With DFT-PBEsol, we obtain for a neutral C vacancy defect (Vac<sub>C</sub>) in CNZr<sub>3</sub> [R3m, no. 160] (supercell size: 35 atoms) (remark: doubtful: the average over energy may be far from the value at the Fermi level itself, and can even change the other way) a density of states within about 0.4 eV of the Fermi level of 0.612 states/eV per atom.

With vdW-DF-C09, we obtain for Pt replacing Ni (Pt<sub>Ni</sub>) (site 2 of 5) in Co<sub>2</sub>Ni<sub>5</sub>Pd [R3m, no. 160] (20% Pt-doped) a density of states within about 0.4 eV of the Fermi level of 1.356 states/eV per atom, a spin polarisation near the Fermi level of -61.79 %, a net spin moment of the cell of 6.462 μB and a largest spin moment on one atom of 1.729 μB.

With r2SCAN+D4, we obtain for Sb<sub>3</sub>Se<sub>4</sub> [R-3m, no. 166] a density of states within about 0.4 eV of the Fermi level of 0.373 states/eV per atom.

With DFT-PBEsol, we obtain for Al substituting for In in TiAuIn2 [P4/mmm] (1 in 16) a density of states within about 0.4 eV of the Fermi level of 0.543 states/eV per atom.

With DFT-PBEsol, we obtain for a neutral Cu vacancy defect (Vac<sub>Cu</sub>) (site 3 of 5) in AgCu<sub>9</sub> [Pmmm, no. 47] (supercell size: 40 atoms) a density of states within about 0.4 eV of the Fermi level of 0.298 states/eV per atom.

Calculations on SnZn<sub>2</sub>Zr<sub>5</sub> [Fmmm, no. 69] with BEEF-vdW yield a density of states within about 0.4 eV of the Fermi level of 1.343 states/eV per atom.

Calculations on Ag<sub>2</sub>GaLa<sub>3</sub>NiSn<sub>2</sub> [Amm2, no. 38] with BEEF-vdW yield a density of states within about 0.4 eV of the Fermi level of 0.703 states/eV per atom and an energy of mixing from La3Ag2NiSn3 and La3Ag2NiGa3 in the P-62m structure of 0.081 meV/atom.

With DFT-PBEsol, we obtain for Ca2PdCuP2 [Amm2] (remark: doubtful) a density of states within about 0.4 eV of the Fermi level of 0.267 states/eV per atom.

With DFT (LDA), we obtain for AlNTi [I-4m2, no. 119] a density of states within about 0.4 eV of the Fermi level of 0.597 states/eV per atom.

Calculations on a neutral Pd vacancy defect (Vac<sub>Pd</sub>) in BaGePd<sub>2</sub> [P6<sub>3</sub>/mmc, no. 194] (supercell size: 32 atoms) with mBEEF yield a density of states within about 0.4 eV of the Fermi level of 0.535 states/eV per atom.

Calculations on Zr4ZnSb [P4/mcc] with SG4 yield a density of states within about 0.4 eV of the Fermi level of 0.929 states/eV per atom.

Calculations on a neutral Ru vacancy defect (Vac<sub>Ru</sub>) in GaRuY [P-6m2, no. 187] (supercell size: 36 atoms) with DFT-PBEsol yield a density of states within about 0.4 eV of the Fermi level of 0.735 states/eV per atom.